Calculated properties

According to rev-vdW-DF2 on r²SCAN+rVV10 geometries, one Kr atom in hydrogenated amorphous SiCN with 21 atomic percent hydrogen (simulated as Si46N32C26H28) (at the limiting constriction of one cell, ringed by 6 Si, 3 C and 3 N atoms, centre 0.7 Å from the nearest atom of the unperturbed matrix, nearest contact Kr–H at 2.34 Å) (remark: not checked against measurements; the glass is a bond-switching model; bonds of the glass change; counted from a lower form of the glass) has a barrier to diffusion (highest point of the easiest path through the glass, relative to the lowest site) of 5.48 eV.